Calculated properties

r2SCAN predicts that Ba4N3F (No. 221) has a density of states within about 0.2 eV of the Fermi level of 1.358 states/eV per atom.

PBEsol+SOC gives NiRhIrZr (No. 47) a density of states within about 0.2 eV of the Fermi level of 0.951 states/eV per atom.

mBEEF gives MoSi (No. 63) a density of states within about 0.2 eV of the Fermi level of 0.399 states/eV per atom and a mean Fermi velocity of 3.558 10⁵ m/s.

LDA predicts that Al2Cu2RhPtTi2 (No. 115) (remark: doubtful: the average over energy may be far from the value at the Fermi level itself, and can even change the other way) has a density of states within about 0.2 eV of the Fermi level of 0.663 states/eV per atom.

HSE06 predicts that AlTi (No. 8) has a density of states within about 0.2 eV of the Fermi level of 0.336 states/eV per atom.

optB88-vdW gives In2PbS2Te2 (No. 160) a density of states within about 0.2 eV of the Fermi level of 0.348 states/eV per atom.

r2SCAN predicts that Al3PtLa2 (No. 166) has a density of states within about 0.2 eV of the Fermi level of 0.512 states/eV per atom, a Drude plasma energy (mean over directions) of 4.153 eV, a Drude plasma energy (in the basal plane) of 3.967 eV, a Drude plasma energy (along c) of 4.502 eV, a resistivity times mean free path, ρλ (mean over directions) of 16.89 10⁻¹⁶ Ω m² and a resistivity times mean free path, ρλ (in the basal plane) of 18.54 10⁻¹⁶ Ω m².

PBEsol predicts that Mg2Pt3As (R-3m) (on the lattice of Mg2Ni3As) has a density of states within about 0.2 eV of the Fermi level of 0.289 states/eV per atom.